Simulation summary

- KTmSe2 (R-3m): hybrid DFT (HSE06) (remark: 4f levels left out) calculated electronic band gap 2.76 eV
- Sc2O2Te(10-10) surface (P-3m1): DFT (r2SCAN) surface energy σ 0.55 J m-2
- Ba2Ge (P-62m): DFT (r2SCAN) shear modulus of elasticity 12 GPa, Young's modulus E 32 GPa
- Al2VS4 (R-3m): r2SCAN+rVV10 shear modulus of elasticity 23 GPa, Young's modulus E 58 GPa
- iodine monobromide (Cmcm): HSE06+D3 mean atomic volume 35.8 Å³/atom
- InAl2Sb3 (Amm2), (100) surface: r2SCAN+rVV10 E_vac − E_VBM 5.04 eV
- CdZnS2 (R3m): MPB, on r2SCAN with the gap of HSE06 shortest anomalous-dispersion wavelength λ_min of a waveguide 765 nm
- LaMnSbO (P4/nmm): DFT (r2SCAN) net magnetization 0.00 μB/atom